With LDA on r2SCAN+rVV10 geometries, we obtain for the CoAl(110)/w-AlN(0001)/CoAl(110) heterostructure under short-circuit boundary conditions (8 cation planes thick, CsCl-type CoAl strained to fit the film, abrupt single-domain model, polarized from bottom to top, with one N vacancy in the outermost layer at the bottom interface, one per 42 Å², neutral cell) (remark: not checked against measurements) an uncorrected E_form per vacancy with μ set by N2 at 0 K of 3.13 eV.